DFT results

LDA predicts that IrScLiAs (F-43m) has an electronic density of states near the Fermi level (within about 0.2 eV) of 0.094 states/eV per atom.